{"compound": "Si3As4", "space_group": "P-43m", "system": "neutral V_As, supercell size: 28 atoms, chemical potential limit: As-rich", "method": "PBEsol+D3(BJ)", "defect formation enthalpy ΔH_f [eV]": 2.07}
{"compound": "YCu6Ge2", "space_group": "P4/mmm", "system": "neutral V_Cu (14-fold site), vs. pure elements, 36 atoms/cell", "method": "r2SCAN", "defect formation enthalpy ΔH_f [eV]": 0.86}
{"compound": "In3Ga5P2Sb6", "space_group": "Pmm2", "system": "neutral V_P (next to 4 Ga), vs. pure elements, 32 atoms/cell", "method": "r²SCAN+rVV10", "remark": "doubtful: it includes the strain energy of another functional's geometry", "defect formation enthalpy ΔH_f [eV]": 2.42}
{"compound": "ZrCo4Au", "space_group": "F-43m", "system": "neutral Zr vacancy, 24-atom cell, from the pure elements", "method": "PET-OMat-S (machine-learned potential)", "defect formation enthalpy ΔH_f [eV]": 4.32}
{"compound": "LiTaIrAl", "space_group": "F-43m", "system": "neutral V_Ir, vs. pure elements, 32 atoms/cell", "method": "HSE06", "remark": "doubtful: it includes the strain energy of another functional's geometry", "defect formation enthalpy ΔH_f [eV]": 7.15}
{"compound": "La3P2S", "space_group": "P-3m1", "system": "neutral P-on-S antisite, 54-atom cell, from the pure elements", "method": "PET-OMAD-S (machine-learned potential)", "defect formation enthalpy ΔH_f [eV]": 1.43}
{"compound": "Zr3B4", "space_group": "Immm", "system": "neutral V_Zr (12-fold site), supercell size: 35 atoms, chemical potential limit: B-rich", "method": "r2SCAN", "defect formation enthalpy ΔH_f [eV]": 4.33}
{"compound": "Mg3Ga2Si3N8", "space_group": "P-4", "system": "neutral V_Ga (site 1 of 2), vs. pure elements, 32 atoms/cell", "method": "r2SCAN", "defect formation enthalpy ΔH_f [eV]": 7.62}
{"compound": "Sc2PAs", "space_group": "R-3m", "system": "neutral V_As, vs. pure elements, 28 atoms/cell", "method": "PET-OMAD-S (machine-learned potential)", "defect formation enthalpy ΔH_f [eV]": 2.93}
{"compound": "MnPt9Sn2", "space_group": "P4/mmm", "system": "neutral V_Pt (site 1 of 4), vs. pure elements, 24 atoms/cell", "method": "r²SCAN+rVV10", "remark": "doubtful: it includes the strain energy of another functional's geometry", "defect formation enthalpy ΔH_f [eV]": 2.33}
{"compound": "Ba4NiO6", "space_group": "R-3c", "system": "neutral V_O, vs. pure elements, 44 atoms/cell", "method": "r2SCAN", "defect formation enthalpy ΔH_f [eV]": 1.68}
{"compound": "UAuCu4", "space_group": "F-43m", "system": "neutral Au_U, vs. pure elements, 24 atoms/cell", "method": "LDA", "remark": "not the ground state", "defect formation enthalpy ΔH_f [eV]": 0.32}
{"compound": "BaPd3Ga2", "space_group": "P6/mmm", "system": "neutral V_Ba, vs. pure elements, 36 atoms/cell", "method": "PBEsol", "defect formation enthalpy ΔH_f [eV]": 2.35}
{"compound": "double perovskite Ba2EuNbO6", "space_group": "I4/m", "system": "neutral V_O (4-fold site), vs. pure elements, 30 atoms/cell", "method": "r2SCAN", "remark": "doubtful: the run may have ended in a false, metastable or unconverged electronic or spin state", "defect formation enthalpy ΔH_f [eV]": 3.83}
{"compound": "CsAg3Se2", "space_group": "C2/m", "system": "neutral V_Se (site 2 of 2), vs. pure elements, 36 atoms/cell", "method": "HSE06", "remark": "doubtful: it includes the strain energy of another functional's geometry", "defect formation enthalpy ΔH_f [eV]": 1.86}
{"compound": "Ca2Pd4ZnSb3", "space_group": "P-4m2", "system": "neutral V_Sb (4-fold site), vs. pure elements, 30 atoms/cell", "method": "PBEsol", "defect formation enthalpy ΔH_f [eV]": 1.89}
{"compound": "Tl3In2I5", "space_group": "C2/m", "system": "neutral I_i, vs. pure elements, 30 atoms/cell", "method": "PBEsol", "defect formation enthalpy ΔH_f [eV]": 0.28}
{"compound": "Ge7Si", "space_group": "P-4m2", "system": "neutral Si_i, supercell size: 32 atoms, chemical potential limit: Si-rich", "method": "PBEsol", "remark": "doubtful", "defect formation enthalpy ΔH_f [eV]": 3.32}
{"compound": "In3AlAsSb3", "space_group": "C2", "system": "neutral Al_i, vs. pure elements, 48 atoms/cell", "method": "MS0", "remark": "doubtful: it includes the strain energy of another functional's geometry", "defect formation enthalpy ΔH_f [eV]": 1.86}
{"compound": "MoPt2SiGe2", "space_group": "Pmc2_1", "system": "neutral V_Ge (next to 2 Ge, 1 Mo and 5 Pt), vs. pure elements, 24 atoms/cell", "method": "SCAN+rVV10", "remark": "doubtful: it includes the strain energy of another functional's geometry", "defect formation enthalpy ΔH_f [eV]": 2.65}
{"compound": "NaAu3ZrTe4", "space_group": "P-43m", "system": "neutral Zr_Na, vs. pure elements, 36 atoms/cell", "method": "AM05", "remark": "doubtful: it includes the strain energy of another functional's geometry", "defect formation enthalpy ΔH_f [eV]": 2.85}
{"compound": "WRh7", "space_group": "Fm-3m", "system": "neutral W-on-Rh antisite (next to 12 Rh), 32-atom cell, Rh-rich", "method": "PET-OMAD-S (machine-learned potential)", "defect formation enthalpy ΔH_f [eV]": -0.24}
{"compound": "BaSrAgSb", "space_group": "F-43m", "system": "neutral Ag_Sr, vs. pure elements, 32 atoms/cell", "method": "PBEsol+D3(BJ)", "remark": "doubtful: it includes the strain energy of another functional's geometry", "defect formation enthalpy ΔH_f [eV]": 3.03}
{"compound": "TiSi2C3", "space_group": "Cm", "system": "neutral V_Si (site 2 of 4), vs. pure elements, 48 atoms/cell", "method": "HSE06", "defect formation enthalpy ΔH_f [eV]": 5.58}
{"compound": "In2Ga5P6As", "space_group": "P1", "system": "neutral Ga vacancy (site 1 of 5), 42-atom cell, from the pure elements", "method": "r2SCAN", "remark": "doubtful", "defect formation enthalpy ΔH_f [eV]": 4.57}
{"compound": "BaMg7Al5", "space_group": "Cm", "system": "neutral V_Al (next to 3 Al and 7 Mg), vs. pure elements, 26 atoms/cell", "method": "PBEsol", "defect formation enthalpy ΔH_f [eV]": 0.78}
{"compound": "CuPS", "space_group": "Pnma", "system": "neutral S_i, vs. pure elements, 24 atoms/cell", "method": "LDA", "remark": "doubtful: it includes the strain energy of another functional's geometry", "defect formation enthalpy ΔH_f [eV]": 1.01}
{"compound": "LaPt3Al2", "space_group": "P6/mmm", "system": "neutral Al interstitial, 36-atom cell, from the pure elements", "method": "TM", "remark": "doubtful: it includes the strain energy of another functional's geometry", "defect formation enthalpy ΔH_f [eV]": 1.36}
{"compound": "Sc2Rh6B", "space_group": "Fm-3m", "system": "neutral B interstitial, 36-atom cell, from the pure elements", "method": "PBEsol", "defect formation enthalpy ΔH_f [eV]": 0.24}
{"compound": "In5Al2As4Sb3", "space_group": "Cm", "system": "neutral As_Sb (next to 4 In), vs. pure elements, 28 atoms/cell", "method": "MACE-MPA-0 (machine-learned potential)", "defect formation enthalpy ΔH_f [eV]": -0.35}
{"compound": "PbCdSn2Te4", "space_group": "P2/m", "system": "neutral Te_Pb, vs. pure elements, 32 atoms/cell", "method": "PBEsol", "defect formation enthalpy ΔH_f [eV]": 1.09}
{"compound": "In5P2AsSb2", "space_group": "Cm", "system": "neutral In-on-P antisite, 30-atom cell, from the pure elements", "method": "GAM", "remark": "doubtful", "defect formation enthalpy ΔH_f [eV]": 1.89}